First-principles data

At the HSE06 hybrid DFT level, the foordite Nb2SnO6(001) surface (t_film = 11.1 Å) shows an ionization energy of 7.24 eV. According to HSE06 hybrid DFT, F_C in Al2Ta3C (P4_132) (1-in-4 replacement) (remark: doubtful: it includes the strain energy of another functional's geometry) has a substitution energy of 0.95 eV. At the HSE06 hybrid DFT level, AlIn3P3Sb (Cm) shows a calculated widest gap near the Fermi level of 1.062 eV and a calculated gap between filled and empty levels of 1.062 eV. According to r2SCAN meta-GGA, Ba2AgSbO6 (I4/m) has a volume of 14.6 Å³ per atom. According to r²SCAN+D3(BJ)-ATM, the Cu2GeSe3(010) surface (Cmc2_1) (t_film = 10.1 Å) has an electron affinity of 4.46 eV. According to r2SCAN meta-GGA, Li substituting for Ag in La5AgSn2 (I4/mmm) (1 in 4) has a density of states within about 0.4 eV of the Fermi level of 1.013 states/eV per atom. According to DFT (PBEsol), Co2PdAl3 (P4/mmm) has a lowest optical phonon at the zone centre (negative if imaginary) of 102.8 cm⁻¹. According to vdW-DF3-opt2, As substituting for Si in LaGa2Si2 (P-3m1) (1 in 18) (remark: doubtful: it includes the strain energy of another functional's geometry) has a substitution energy of -0.71 eV.